crystal & space group & method & result \\
\hline
As$_2$HKO$_6$ & #14 & r2SCAN & electron mass (along b) 0.45 m_e; electron mass (at 3° from the normal to the ab plane) 0.55 m_e; electron mass (at 3° from a) 0.74 m_e \\
Pt$_4$Zr$_3$ & #148 & r2SCAN & wavelength (dip in reflectance) 440 nm; reflectance (dip in reflectance) 45 % \\
ZrNiIr & P63/mmc & r2SCAN & shear modulus 71.0 GPa; Young's modulus 192 GPa; Poisson ratio 0.36; density 12.7 g/cm³; hydrostatic bulk modulus 221 GPa; universal anisotropy index 0.75 \\
AlBe$_2$F$_8$K & #166 & r2SCAN & mean Bader charge (K) 0.94 e; mean Bader charge (Be) 1.79 e; mean Bader charge (Al) 2.66 e; mean Bader charge (F) -0.90 e \\